Calculated properties

- rhombohedral YAl₃Ge₃ (space group R-3): DFT (r2SCAN) position of the reflectivity dip 630 nm, reflectivity at the dip wavelength 44 %
- monoclinic C₁₀H₁₀N₄O₄S₂ (space group P2₁/c): r2SCAN+rVV10 electron effective mass along a 0.94 mₑ, electron effective mass along [010] 19 mₑ
- tetragonal Li₂HgHfF₈ (space group I-4): DFT (r2SCAN) computed E_gap 4.60 eV
- orthorhombic ZrVB₂ (space group Amm2): DFT (r2SCAN) maximum ρλ over the transport axes 30.1 ×10⁻¹⁶ Ω m²
- Ag3AsO4 (space group C2/c): DFT (r2SCAN) effective mass of electrons 0.50 mₑ
- hexagonal Ca₃In₅Br₁₂ (space group P-62m): r2SCAN+rVV10 Bader volume averaged over Ca sites 13.6 Å3, Bader volume averaged over In sites 27.5 Å3, Bader volume averaged over Br sites 36.8 Å3
- orthorhombic Rb₂Zn₃GeP₄ (space group C222): DFT (r2SCAN) Ge–P nearest-neighbor distance 2.38 Å, Zn–P nearest-neighbor distance 2.45 Å, Rb–P nearest-neighbor distance 3.53 Å
- monoclinic HgSb₂S₄ (space group C2/m), 121Sb Mössbauer effect: r2SCAN+rVV10 mean isomer shift δ with respect to InSb -6.68 mm/s
- orthorhombic zirconium digermanide (space group Fddd): DFT (r2SCAN) Zr 4d partial density of states at the Fermi level per eV per Zr atom 0.57, Ge 4s partial density of states at the Fermi level per eV per Ge atom 0.019, Ge 4p partial density of states at the Fermi level per eV per Ge atom 0.17
- monoclinic KTaVO₅ (space group C2/c): hybrid DFT (HSE06) max. abs. magnetic moment per V atom (within atomic spheres) 0.73 μ_B
- tetragonal Zr₂N (space group I4₁/amd): DFT (r2SCAN) main component V_zz of the EFG tensor at Zr 10.2 ×10²¹ V/m², electric field gradient asymmetry η at the zirconium nucleus 0.61, modulus of the zirconium nuclear quadrupole coupling e²Qq/h 43.6 MHz, highest nuclear quadrupole resonance frequency of zirconium 12.3 MHz, main component V_zz of the EFG tensor at N 0.39 ×10²¹ V/m², electric field gradient asymmetry η at the nitrogen nucleus 0.00
- tetragonal Nb₃VRu₄ (space group P4/mmm): DFT (r2SCAN) bare intraband plasma frequency ħω_p 5.09 eV, lowest of the three principal unscreened plasma energies 3.49 eV, first (lowest) plasmon energy 10.49 eV, solar energy absorption of an opaque layer 36 %, daylight transmittance of a 10 nm film 12 %, width of the hyperbolic frequency range 0.00 eV
- hexagonal rubidium hexafluorosilicate (space group P6₃mc): r2SCAN shifted to the HSE06 gap long-wavelength index of refraction 1.40, high-frequency dielectric constant 1.96, RI at 589 nm 1.41, static electronic birefringence 0.004, Δn(589 nm) 0.004, Abbe number (ν_d) 130 [observed: Rb2SiF6 (Fm-3m): refractive index = 1.3534 (at 589 nm)]
- hexagonal HfNbCAs (space group P-6m2): DFT (r2SCAN) formation energy from the elements -0.94 eV per atom
- hexagonal Hf₆PtIn₂ (space group P-62m): DFT (r2SCAN) average volume per atom 21.4 Å^3/atom
- tetragonal Cs₂TlIBr₂ (space group I4/mmm): hybrid DFT (HSE06) computed E_gap 3.53 eV